half-Heusler NiScSb, +2.25% biaxial strain in the (001) plane by DFT (PBEsol) => energy relative to the unstrained cell 13.04 meV/atom, mean in-plane stress, positive in tension 4.982 GPa
TiSi2C3 in I-4m2, -1% biaxial strain in the (001) plane by DFT (PBEsol) => energy relative to the unstrained cell 2.536 meV/atom, mean in-plane stress, positive in tension -3.503 GPa
gamma-vanadium dihydride in Fm-3m, -1.5% biaxial strain in the (001) plane, other dimensions held by PET-OMat-S (machine-learned potential) => energy relative to the unstrained cell 3.450 meV/atom, mean in-plane stress, positive in tension -6.155 GPa
delafossite cuprous aluminate in R-3m, +1% biaxial strain in the (0001) plane by PET-OMAD-S (machine-learned potential) => energy relative to the unstrained cell 2.043 meV/atom, mean in-plane stress, positive in tension 3.253 GPa
CuAu-ordered Ga2PAs in P-4m2, +2.25% biaxial strain in the (001) plane by PBE+D3 => energy relative to the unstrained cell 7.859 meV/atom, mean in-plane stress, positive in tension 2.492 GPa
ordered Sc0.5In0.5N in P4/mmm, +3.6% shear strain between [001] and [110] by PET-OMAD-S (machine-learned potential) => energy relative to the unstrained cell 5.866 meV/atom, shear stress 4.374 GPa
B2 CuPd in Pm-3m, +2.4% biaxial strain in the (001) plane, other dimensions held by SevenNet-0 (machine-learned potential) => energy relative to the unstrained cell 13.75 meV/atom, mean in-plane stress, positive in tension 6.320 GPa
Ta in Im-3m, +3% biaxial strain in the (001) plane by spline MEAM (force field) => energy relative to the unstrained cell 24.18 meV/atom, mean in-plane stress, positive in tension 6.536 GPa
HfSiC2 in R3m, +1.2% biaxial strain in the (0001) plane by DFT (PBEsol) => energy relative to the unstrained cell 3.813 meV/atom, mean in-plane stress, positive in tension 3.876 GPa
ordered ZnS0.5Te0.5 in P3m1, +3% biaxial strain in the (0001) plane, other dimensions held by DFT (PBE) => energy relative to the unstrained cell 14.58 meV/atom, mean in-plane stress, positive in tension 3.245 GPa
B1 strontium oxide, -1% biaxial strain in the (001) plane by rigid-ion Morse (force field) => energy relative to the unstrained cell 2.123 meV/atom, mean in-plane stress, positive in tension -2.054 GPa
B19 WIr in Pmma, +0.75% biaxial strain in the (001) plane by PET-OMat-S (machine-learned potential) => energy relative to the unstrained cell 3.320 meV/atom, mean in-plane stress, positive in tension 4.691 GPa
cubic barium fluoride in Fm-3m, +1.5% uniaxial strain along [110] by DFT-LDA => energy relative to the unstrained cell 0.823 meV/atom, uniaxial stress, positive in tension 1.118 GPa
KO3Br in R3m, +1.2% biaxial strain in the (0001) plane by PET-OMat-S (machine-learned potential) (remark: doubtful: it relaxed to a cell whose proportions differ from the given one's by over 8%) => energy relative to the unstrained cell 0.620 meV/atom, mean in-plane stress, positive in tension 0.441 GPa
cubic lithium antimonide, +1% uniaxial strain along [111] by DFT (PBEsol) => energy relative to the unstrained cell 0.456 meV/atom, uniaxial stress, positive in tension 0.973 GPa
cubic gallium arsenide, +2.25% shear strain between [110] and [001] by GFN1-xTB (tight binding) => energy relative to the unstrained cell 1.341 meV/atom, shear stress 0.813 GPa
nickeline (nickel arsenide), -1.5% uniaxial strain along [0001] by CHGNet 0.3.0 (machine-learned potential) => energy relative to the unstrained cell 0.894 meV/atom, uniaxial stress, positive in tension -1.344 GPa
low quartz (silica), +2.4% uniaxial strain along [0001] by DFT (PBEsol) => energy relative to the unstrained cell 1.684 meV/atom, uniaxial stress, positive in tension 2.050 GPa
zinc-blende InP in F-43m, -0.75% biaxial strain in the (001) plane by PET-MAD-S 1.6 (machine-learned potential) => energy relative to the unstrained cell 0.745 meV/atom, mean in-plane stress, positive in tension -0.615 GPa
Al2NP in R3m, -0.8% biaxial strain in the (0001) plane by DFT-LDA => energy relative to the unstrained cell 1.383 meV/atom, mean in-plane stress, positive in tension -1.833 GPa
gallium in Cmce, -1% uniaxial strain along [100] by revPBE+D3(BJ) (remark: doubtful) => energy relative to the unstrained cell 0.013 meV/atom
zinc blende beryllium selenide, +2.4% uniaxial strain along [110], other dimensions held by SCAN => energy relative to the unstrained cell 4.681 meV/atom, uniaxial stress, positive in tension 3.672 GPa
wurtzite boron phosphide, +3% uniaxial strain along [0001], other dimensions held by PET-OMat-S (machine-learned potential) => energy relative to the unstrained cell 13.41 meV/atom, uniaxial stress, positive in tension 11.72 GPa
MgZnO2 in P-6m2, -2% biaxial strain in the (0001) plane by PET-MAD-S 1.6 (machine-learned potential) => energy relative to the unstrained cell 7.413 meV/atom, mean in-plane stress, positive in tension -5.602 GPa